r2SCAN+rVV10 run on Rb3BAs2 (C2/c) (remark: without LO-TO splitting) finished: highest zone-center phonon frequency = 997 cm-1
HSE06 hybrid DFT run on Ca2O3Tl2 (R-3m) finished: calculated band gap = 2.59 eV
HSE06 hybrid DFT run on anhydrous magnesium oxalate (MgC2O4) (P21/c) finished: net magnetic moment = 0.00 μB/atom
r2SCAN meta-GGA run on Al3Ba4BiRbZn2 (P-6m2) finished: volume = 32.6 Å³/atom
derived from G₀W₀@r2SCAN run on I2Nb2SSe (Imm2) finished: calculated mismatch between the G0W0 gap and 1.7 eV = 0.82 eV
DFT-LDA run on cesium trifluorostannate (CsSnF3) (R3m) finished: formation energy = -2.65 eV/atom
r2SCAN meta-GGA run on AsCu2PS2 (C2221) finished: electronic permittivity = 13.64, lowest optical vibration at Γ = 61 cm⁻¹, highest vibration at Γ, with the longitudinal shift = 434 cm⁻¹, polar coupling factor 1/ε∞ − 1/ε0 = 0.0074
r2SCAN meta-GGA run on cooperite (platinous sulfide) finished: static dielectric constant = 13.7
r2SCAN meta-GGA run on BMn3P2Ti3 (P-62m) finished: volume = 12.2 Å³/atom
phonons at Γ and the response to a field (r2SCAN+rVV10) run on Ba2HgCdTe4 (P21/m), temperature: 300, bands: hse06, carriers: electrons, doping: 19 finished: static permittivity, as AMSET was given it = 16.8, polar phonon's effective energy = 12 meV
PBE, averaged at 300 K run on GaAlTeO6 (P312) finished: mean hole mass = 3.278 mₑ
r2SCAN+rVV10 run on lithamide (LiNH2) (P2/c) finished: net magnetic moment = 0.00 μB/atom
HSE06 hybrid DFT run on H6K2O6Pd (R-3) finished: calculated least direct gap = 3.77 eV
HSE06+D3 run on bismuth(III) oxybromide (BiOBr) (Cmcm) finished: calculated least direct gap = 3.60 eV, density = 7.75 g/cm³; vs experiment: BiOBr (P4/nmm): smallest direct gap = 3.0 eV (293 K, optical absorption); BiOBr (tetragonal, P4/nmm): density = 8.082 g/cm³ (288 K)
PBEsol with the coupling to phonons run on Ag2CaTl (Pmma) finished: Sommerfeld coefficient γ = 4.91 mJ/(mol K²)
a calculation of effective masses (r2SCAN on HSE06's structure, without spin-orbit coupling) run on CdO6Sn2Sr (R3) finished: mean hole mass = 4.47 mₑ, density-of-states mass of the electrons = 0.25 mₑ, electron mass in the lightest direction = 0.25 mₑ, electron mass in the heaviest direction = 0.26 mₑ, electrons' distance to the next band at their edge = 3.13 eV, density-of-states mass of the holes = 7.03 mₑ
r2SCAN+rVV10 run on WNSCl (C2) finished: volume = 19.0 Å³/atom
r2SCAN meta-GGA run on B8Co2LiLu (Amm2) finished: volume = 8.6 Å³/atom
r2SCAN meta-GGA run on Nb2O5 (P1) finished: formation energy = -2.85 eV/atom; vs experiment: Nb2O5 (phase not stated): formation enthalpy = -1905 kJ/mol (298 K)
r2SCAN meta-GGA run on potassium metaniobate (KNbO3) (Pnma) finished: density = 4.60 g/cm³, energy above competing phases = -62 meV/atom, cohesive energy = 5.94 eV/atom; vs experiment: KNbO3 (distorted perovskite, Amm2): density = 4.62 g/cm³
r2SCAN meta-GGA run on SSe2Ti2 (R-3m) finished: volume = 19.8 Å³/atom
r2SCAN meta-GGA run on Bi3Li4Pd3 (I-4m2) finished: least plasma energy over polarisations = 5.43 eV, share of sunlight that a flat surface absorbs = 27 %, plasmonic quality −ε1/ε2 at 633 nm = 3.56, reflectance at 633 nm = 85 %, transmittance of daylight through a film 10 nm thick = 74 %
r2SCAN meta-GGA run on Be2F6Hg (C2/c) finished: volume = 12.7 Å³/atom
r2SCAN meta-GGA run on C4Ti3W (R-3m) finished: density = 7.67 g/cm³, cohesive energy = 7.31 eV/atom, states at Fermi level = 0.23 per eV per atom